Calculated properties

Task: estimate the DFT (PBEsol) result for TaNb4Ti2C7 (R-3m).
Answer: density of states within about 0.4 eV of the Fermi level 0.320 states/eV per atom, shear modulus (Hill average) 208.1 GPa, Young's modulus (Hill average) 509.1 GPa, elastic constant C11 572.3 GPa, elastic constant C12 163.8 GPa and elastic constant C13 186.6 GPa

Q: What does DFT-LDA give for Sc6CoTe2 (P-62m)?
A: The density of states within about 0.4 eV of the Fermi level is 1.137 states/eV per atom.

Task: estimate the HSE06 hybrid DFT result for Al substituting for Zn in Ba-Mg-Zn-Ga compound BaMgZn2Ga2 (P-3m1) (1 in 18).
Answer: density of states within about 0.4 eV of the Fermi level 0.385 states/eV per atom

Task: estimate the DFT-LDA result for N substituting for C in vanadium aluminum carbide V3AlC2 (P63/mmc) (1 in 16) (remark: doubtful: it includes the strain energy of another functional's geometry).
Answer: substitution energy -1.73 eV

Task: estimate the HSE06 hybrid DFT result for N substituting for O (site 2 of 3) in NaGeSbO5 (C2/c) (1 in 20).
Answer: computed widest gap near the Fermi level 3.015 eV, computed gap between filled and empty levels 3.015 eV, net spin moment of the cell 1 μB and largest spin moment on one atom 0.684 μB

Q: What does MS-PBEl give for the Ca-La-Ni compound CaLa2Ni2 (Cmmm)?
A: The density of states within about 0.2 eV of the Fermi level is 0.876 states/eV per atom.

Q: What does DFT (PBEsol) give for As substituting for P in Ag2PO4 (Fddd) (1 in 6)?
A: The substitution energy is 3.85 eV.

Q: What does HLE17 give for MgCdZnSe2S (C2)?
A: The hole mass (harmonic mean over directions) is 0.569 m_e.

Q: What does HSE12s give for the La-Au-Al compound La2Au2Al (P4/mbm)?
A: The density of states within about 0.4 eV of the Fermi level is 0.607 states/eV per atom.

Task: estimate the DFT (PBEsol) result for neutral antisite As on the P sublattice (site 1 of 6) in ordered Ga0.375Al0.625P0.75As0.25 (Pm) (32-atom cell, from the pure elements).
Answer: formation energy 0.28 eV

Task: estimate the SevenNet-0 (machine-learned potential) result for the (100) surface of Rb2NiSb2 (Cmcm) (11.0 Å film).
Answer: surface energy 0.11 J/m2

Q: What does DFT-LDA give for InAl3As3P (Pm)?
A: The volume is 22.8 Å³/atom.

Task: estimate the DFT (PBEsol) result for the strontium indium oxide Sr2In2O5 (C2/m).
Answer: formation energy -2.14 eV/atom

Q: What does PET-OMAD-S (machine-learned potential) give for the Ca-Pd-Au compound Ca5PdAu4 (P4/mmm)?
A: The lowest optical phonon at the zone centre (negative if imaginary) is 32.47 cm⁻¹.

Q: What does r2SCAN meta-GGA give for Ga substituting for Ni in ZrNi2Si2 (I4/mmm) (1 in 10)?
A: The lattice constant a is 3.744 Å, the lattice constant c is 9.804 Å, the mean distance from the doped site to its 4 nearest neighbours is 2.407 Å and the change in volume per atom is 1.335 %.

Q: What does r2SCAN meta-GGA give for the (100) surface plane of Ti-Co-Cu compound Ti4CoCu3 (I4mm) (4.3 Å film)?
A: The density of states within about 0.2 eV of the Fermi level is 0.890 states/eV per atom.

Task: estimate the DFT (PBEsol) result for a neutral Cu vacancy in Mg-Cu-Zn compound MgCu2Zn4 (I4/mmm) (28-atom cell, from the pure elements).
Answer: formation energy 1.15 eV

Measurements on undoped BeS (F-43m) find a band gap of 5.5 eV.
Task: estimate the DFT-LDA result for Ge substituting for S in zinc-blende BeS (F-43m) (1 in 27).
Answer: computed widest gap near the Fermi level 1.134 eV and computed gap between filled and empty levels 0.000 eV

Task: estimate the mBEEF result for the (11-20) surface of Sc2SbSe (P-6m2) (7.9 Å film) (remark: doubtful: it includes the strain energy of another functional's geometry).
Answer: surface energy 0.86 J/m2

Task: estimate the r2SCAN+SOC result for Hf2CSb (R-3m).
Answer: density of states within about 0.4 eV of the Fermi level 0.495 states/eV per atom

Task: estimate the r2SCAN meta-GGA result for Ce substituting for Gd in gadolinium copper oxide GdCuO2 (P63/mmc) (1 in 8) (remark: doubtful).
Answer: computed gap between filled and empty levels 0.321 eV

Q: What does HSE06 hybrid DFT give for neutral antisite Mg on the Y sublattice in magnesium yttrium nitride MgY3N (Pm-3m) (40-atom cell, from the pure elements) (remark: doubtful: it includes the strain energy of another functional's geometry)?
A: The formation energy is 0.88 eV.

Task: estimate the Stillinger-Weber (force field) result for Cd3S2Te (P3m1).
Answer: volume 27.6 Å³/atom

Task: estimate the DFT (PBEsol) result for a (110) film of V5Cr3 (about 8 Å thick, with Fe for the outermost Cr).
Answer: mean distance to the nearest neighbour 2.353 Å, height between the outermost atoms 5.986 Å and distance from a replaced site to the nearest atom of the rest of the film 2.312 Å

Q: What does r2SCAN meta-GGA give for I substituting for Te in scandium palladium telluride ScPd5Te (P4/mmm) (1 in 4)?
A: The substitution energy is 1.28 eV.

Task: estimate the HSE06 hybrid DFT result for BaSr5N3H3 (P31m).
Answer: elastic Debye temperature 274.6 K

Task: estimate the DFT (PBEsol) result for the Co-Ni-Cu compound Co4Ni2Cu (P3m1).
Answer: density of states within about 0.4 eV of the Fermi level 1.002 states/eV per atom, spin polarisation near the Fermi level -55.73 % and largest spin moment on one atom 1.702 μB

Task: estimate the HSE06 hybrid DFT result for the (010) surface of Bi3InSe6 (P21/m) (6.2 Å film).
Answer: electron affinity 4.19 eV

Q: What does r2SCAN meta-GGA give for the (010) ordered GaP0.2As0.6Sb0.2 surface (Cm) (6.0 Å film)?
A: The ionization potential is 5.21 eV.

Q: What does DFT (PBEsol) give for the (110) surface of CuAuSn (F-43m) (10.7 Å film)?
A: The work function is 4.65 eV.

Task: estimate the DFT (PBEsol) result for Te substituting for P in ordered Ba0.5Sr0.5AgP (P-3m1) (1 in 8).
Answer: substitution energy 0.01 eV

Task: estimate the r2SCAN meta-GGA result for the (110) Sr2CaBN3 surface (P4/mmm) (13.0 Å film).
Answer: surface energy 0.55 J/m2